Computed values

r2SCAN ΔSCF predicts that a Zn atom (with a share of the trapped electrons; neighbours O at 1.86 and 1.99 Å; nearest metal Ga at 2.37 Å; 1.39 Å from the defect) at an O vacancy (charge 0; the missing O was bonded to 1 Ga and 3 Zn; nearest metals Zn at 1.4 Å, Ga at 1.7 Å, Zn at 2.5 Å, Zn at 2.7 Å and Zn at 2.8 Å) in amorphous gallium-zinc oxide (1:2 Ga:Zn) (remark: not checked against measurements; a learned potential made the glass) has a core-electron binding energy shift ΔCEBE of Zn 2p from the Zn mean in the defect-free film of 0.18 eV.
HSE06 ΔSCF on r2SCAN geometries gives a Zn atom (with a share of the trapped electrons; neighbours O at 1.88 and 1.95 Å; nearest metal Zn at 2.44 Å; 2.88 Å from the defect) at an O vacancy holding one H (charge -1; as H on metal; the missing O was bonded to 4 Zn; nearest metals Zn at 1.8 Å, Zn at 1.8 Å, Zn at 2.0 Å, Zn at 2.1 Å and Zn at 2.9 Å) in amorphous indium-zinc oxide (1:2 In:Zn) (remark: not checked against measurements; a learned potential made the glass; it may ionize in a larger cell; metals trap two of the electrons, and in HSE06 such forms are almost never as stable as charge +1; without the cell's charged background, about 0.2 eV higher per unit of positive charge) a core-electron binding energy shift ΔCEBE of Zn 2p from the Zn mean in the defect-free film of 0.06 eV.
HSE06 ΔSCF on r2SCAN geometries gives the nearest metal to an H on metal at an O vacancy holding one H (charge -1; with two electrons trapped on metals) in low-density amorphous InGaZnO4 (5.24 g/cm³) (remark: not checked against measurements; a learned potential made the glass; without the cell's charged background, about 0.2 eV higher per unit of positive charge; some sites may ionize in a larger cell; most sites are probably less stable than at charge +1) a Zn 2p ⟨ΔE_b⟩ over 12 Zn sites (zero at the mean Zn binding energy of the film without defects) of -0.11 eV, a minimum Zn 2p core-level shift (CLS) across 12 Zn sites, referenced to the mean Zn binding energy in the defect-free film of -0.63 eV, a shift in Zn 2p core-electron binding energy (ΔCEBE) from the Zn average of the film without defects, maximum of 12 zinc sites of 0.55 eV, a chemical shift of the Zn 2p binding energy with respect to its average in the defect-free film, averaged over the 3 Zn atoms bound to 2 O and 1 H of 0.08 eV and a chemical shift of the Zn 2p binding energy with respect to its average in the defect-free film, averaged over the 9 Zn atoms bound to 3 O and 1 H of -0.17 eV.
LAK ΔSCF on r2SCAN geometries predicts that a Zn atom (neighbours O at 1.97, 1.98 and 2.01 Å; H at 1.64 Å; nearest metal Zn at 2.93 Å; 1.64 Å from the defect) at an O vacancy holding one H (charge -1; as H on metal; the missing O was bonded to 2 In and 2 Zn; nearest metals Zn at 1.8 Å, Zn at 2.0 Å, In at 2.3 Å, In at 2.7 Å and Zn at 3.4 Å) in amorphous indium-zinc oxide (1:5 In:Zn) (remark: not checked against measurements; a learned potential made the glass; it may ionize in a larger cell; metals trap two of the electrons, and in HSE06 such forms are almost never as stable as charge +1; without the cell's charged background, about 0.2 eV higher per unit of positive charge) has a core-electron binding energy shift ΔCEBE of Zn 2p from the Zn mean in the defect-free film of 0.05 eV.
LAK ΔSCF on r2SCAN geometries gives a Zn atom (with a share of the trapped electrons; neighbours O at 1.98, 2.04 and 2.09 Å; nearest metal Ga at 2.35 Å; 1.25 Å from the defect) at an O vacancy with one H 4.1 Å away (charge -1; as H on metal; the missing O was bonded to 2 Ga and 1 Zn; the metals nearest to the vacant site are Zn at 1.3 Å, Ga at 1.4 Å, Ga at 2.5 Å, Ga at 3.3 Å and Ga at 3.7 Å) in amorphous gallium-zinc oxide (2:1 Ga:Zn) (remark: not checked against measurements; a learned potential made the glass; metals trap two of the electrons; includes a lasting rearrangement of the glass; without the cell's charged background, about 0.2 eV higher per unit of positive charge) a core-electron binding energy shift ΔCEBE of Zn 2p from the Zn mean in the defect-free film of -0.67 eV.
r2SCAN ΔSCF predicts that a Zn atom (neighbours O at 1.96, 2.11, 2.15, 2.18 and 2.18 Å; nearest metal Ga at 2.84 Å; 2.64 Å from the defect) at interstitial H (charge +1; as a hydroxyl; nearest metals Zn at 2.4 Å, Ga at 2.4 Å, In at 2.4 Å, Zn at 2.6 Å and In at 2.7 Å) in amorphous oxide with a metal composition of In:Ga:Zn = 2:1:3 (remark: not checked against measurements; a learned potential made the glass; includes a lasting rearrangement of the glass; without the cell's charged background, about 0.2 eV higher per unit of positive charge) has a core-electron binding energy shift ΔCEBE of Zn 2p from the Zn mean in the defect-free film of 0.37 eV.
HSE06 ΔSCF on r2SCAN geometries gives a Zn atom (with a share of the trapped electrons; neighbours O at 1.94, 1.98 and 1.99 Å; nearest metal Zn at 2.39 Å; 3.46 Å from the defect) at interstitial H (charge -1; as a hydroxyl; nearest metals Zn at 2.2 Å, Zn at 2.4 Å, Ga at 2.4 Å, Zn at 2.7 Å and Zn at 2.8 Å) in amorphous oxide with a metal composition of In:Ga:Zn = 1:3:6 (remark: not checked against measurements; a learned potential made the glass; metals trap two of the electrons, and in HSE06 such forms are almost never as stable as charge +1; includes a lasting rearrangement of the glass; without the cell's charged background, about 0.2 eV higher per unit of positive charge) a core-electron binding energy shift ΔCEBE of Zn 2p from the Zn mean in the defect-free film of -0.49 eV.
r2SCAN ΔSCF predicts that the metal atom (of those within 4 Å) whose 1s level changes most at an O vacancy (charge +2) in amorphous oxide with a metal composition of In:Ga:Zn = 5:1:6 (remark: not checked against measurements; a learned potential made the glass; without the cell's charged background, about 0.2 eV higher per unit of positive charge; some sites include a lasting rearrangement of the glass) has a Zn 2p ⟨ΔE_b⟩ over 14 Zn sites (zero at the mean Zn binding energy of the film without defects) of 0.53 eV, a minimum Zn 2p core-level shift (CLS) across 14 Zn sites, referenced to the mean Zn binding energy in the defect-free film of -0.32 eV, a shift in Zn 2p core-electron binding energy (ΔCEBE) from the Zn average of the film without defects, maximum of 14 zinc sites of 0.96 eV, a mean shift in Zn 2p core-electron binding energy (ΔCEBE) across the 5 sites whose first coordination shell is 3 O, measured from the Zn average in the defect-free film of 0.86 eV and a mean shift in Zn 2p core-electron binding energy (ΔCEBE) across the 8 sites whose first coordination shell is 4 O, measured from the Zn average in the defect-free film of 0.33 eV.
r2SCAN ΔSCF predicts that a Zn atom (neighbours O at 1.85, 1.97 and 2.10 Å; H at 1.67 Å; nearest metal In at 3.03 Å; 1.67 Å from the defect) at an O vacancy holding one H (charge +1; as H on metal; the missing O was bonded to 2 In and 2 Zn; nearest metals Zn at 1.7 Å, In at 2.2 Å, In at 2.5 Å, Zn at 2.7 Å and Ga at 3.2 Å) in amorphous oxide with a metal composition of In:Ga:Zn = 1:1:2 (remark: not checked against measurements; a learned potential made the glass; without the cell's charged background, about 0.2 eV higher per unit of positive charge) has a core-electron binding energy shift ΔCEBE of Zn 2p from the Zn mean in the defect-free film of 0.48 eV.
HSE06 ΔSCF on r2SCAN geometries predicts that a Zn atom (neighbours O at 1.92, 1.95 and 1.97 Å; H at 1.81 Å; nearest metal Zn at 3.06 Å; 1.81 Å from the defect) at interstitial H (charge -1; as H on metal; nearest metals Zn at 1.8 Å, In at 1.9 Å, Zn at 2.3 Å, Zn at 2.9 Å and In at 3.5 Å) in amorphous indium-zinc oxide (2:1 In:Zn) (remark: not checked against measurements; a learned potential made the glass; usually not the lowest form at this charge; without the cell's charged background, about 0.2 eV higher per unit of positive charge) has a core-electron binding energy shift ΔCEBE of Zn 2p from the Zn mean in the defect-free film of 0.37 eV.
r2SCAN ΔSCF predicts that a Zn atom (with a share of the trapped electrons; neighbours O at 1.96 and 1.97 Å; nearest metal Zn at 2.42 Å; 1.66 Å from the defect) at an O vacancy with one H 4.2 Å away (charge -1; as H on metal; the missing O was bonded to 4 Zn; the metals nearest to the vacant site are Zn at 1.5 Å, Zn at 1.7 Å, In at 2.1 Å, Zn at 2.7 Å and Zn at 3.3 Å) in amorphous oxide with a metal composition of In:Ga:Zn = 1:1:4 (remark: not checked against measurements; a learned potential made the glass; it may ionize in a larger cell; metals trap two of the electrons, and in HSE06 such forms are almost never as stable as charge +1; without the cell's charged background, about 0.2 eV higher per unit of positive charge) has a core-electron binding energy shift ΔCEBE of Zn 2p from the Zn mean in the defect-free film of -0.18 eV.